formula; space group; case; functional; ionization potential [eV]
Hf3Pt2Se10; C2/m; sheet, 2 layers; rVV10; 5.47
Cs₂PdBi₂(010); No. 63; 22.7 Å film; r2SCAN; 2.43
GaAsO₄ (gallium arsenate); No. 20; (110) slab, 10.0 Å film; LDA; 8.32
Sc₂Te₃ (scandium(III) telluride); No. 148; (112̄0) slab, 10.6 Å film; LDA; 5.62
RbMgSb(100); No. 129; 12.1 Å film; WC; 3.41
ordered Cd₀.₅Zn₀.₅Se(112̄0); No. 160; 4.1 Å film; r2SCAN; 6.06
BeZnSn₂As₄(100); No. 82; 8.6 Å film; LDA; 4.83
AlSe (aluminum monoselenide); No. 186; atomically thin sheet, 2 layers; r2SCAN+D3(BJ); 5.79